Compound	Space group	System	expt.	Functional	Result
NaCaCO3F	P-6m2	-	-	r2SCANh	theoretical lowest direct bandgap 5.382 eV
ordered In0.5Ga0.5P	P3m1	at p = 1.5 GPa	In0.5Ga0.5P (alloy, F-43m) at ambient pressure: band gap 1.92 eV (298 K, totally disordered alloy, near 1:1 Ga:In)	HSE06@PBE	theoretical lowest direct bandgap 1.504 eV
CsKH2I4	I422	-	-	MGGAC	theoretical lowest direct bandgap 4.711 eV
ZnN6	C2	biaxially strained by -0.8% in the (001) plane	-	DSH	theoretical lowest direct bandgap 6.805 eV
nitrous oxide	Pnma	at p = 1 GPa	-	TASK	theoretical lowest direct bandgap 7.204 eV
Zr3GeO8	P-43m	keeping the Zr3SnO8 lattice	-	PBE0	theoretical lowest direct bandgap 6.308 eV
Rb2CdSnBr6	R3	-	-	GW (G₀W₀@r2SCAN)	theoretical lowest direct bandgap 3.661 eV
ordered BeS0.5Se0.5	P-4m2	-	-	PBEsol	theoretical lowest direct bandgap 2.550 eV
Cs2KBr3	P-3m1	-	-	HSE03	theoretical lowest direct bandgap 5.157 eV
CsRbTe	F-43m	-	-	HSE06	theoretical lowest direct bandgap 2.913 eV; directionally averaged hole effective mass (harmonic mean) 2.112 mₑ; G_Hill 4.73 GPa; Young's modulus (Voigt–Reuss–Hill average) 12.45 GPa; second-order elastic constant C11 18.83 GPa; second-order elastic constant C12 7.50 GPa
HfZr4S3Se7	P3m1	-	-	PBEsol0	theoretical lowest direct bandgap 2.244 eV
SrMg2P2	P-3m1	+0.8% uniaxial strain along [0001]	-	GLLB-SC	theoretical lowest direct bandgap 3.697 eV
InBiO4	P2/c	biaxially strained by -1.5% in the (001) plane	-	r²SCAN	theoretical lowest direct bandgap 0.319 eV
Cs2MgH4	I4/mmm	-	-	HSE06	theoretical lowest direct bandgap 4.249 eV
tetragonal strontium carbide	I4/mmm	biaxially strained by -4.5% in the (001) plane	-	LDA	theoretical lowest direct bandgap 2.054 eV
Mg2LaTaO6	R-3	-	-	GAM	theoretical lowest direct bandgap 3.675 eV